Calculated properties

We ran DFT (PBEsol) on Zn5NiSe8 (F-43m) and found that its V/N is 20.3 Å³/atom.

We ran DFT (PBEsol) on a (010) film of ScZrZn2 (about 14 Å thick ({110} on the underlying cubic axes)) and found that its a-axis lattice constant is 4.645 Å, its unit-cell edge length b is 6.608 Å, its average distance from each atom to its closest neighbor is 2.815 Å and its thickness between the outermost atoms is 11.75 Å.

We ran DFT-LDA on the (111) surface of antifluorite Mg2Ge (Fm-3m) (11.0 Å film) (remark: doubtful: it includes the strain energy of another functional's geometry) and found that its surface formation energy is 0.70 J m-2.

When the (010) Mg2HgSe3 surface (Cc) (6.4 Å film) is calculated with HSE06 hybrid DFT, the CBM depth below vacuum is 3.68 eV.

When Mn substituting for Sc in LaScAl2 (Fm-3m) (1 in 8) is calculated with DFT (PBEsol), the electronic density of states near the Fermi level (within about 0.4 eV) is 0.546 states/eV per atom, the spin polarization ratio near the Fermi energy is 0.88 %, the total magnetization of the cell is 4.293 μ_B and the maximum atom-resolved spin moment is 3.950 μ_B.

We ran r2SCAN meta-GGA on Rb2CdSbH (P21/m) and found that its me* is 0.23 m0.

When the (001) pyrite lithium superoxide surface (9.6 Å film) is calculated with DFT (PBEsol), the surface formation energy is -0.11 J m-2.

When a neutral Al vacancy (site 2 of 3) in GaAl3N4 (Cc) (32-atom cell, from the pure elements) is calculated with r2SCAN meta-GGA (remark: doubtful), the formation energy is 9.10 eV.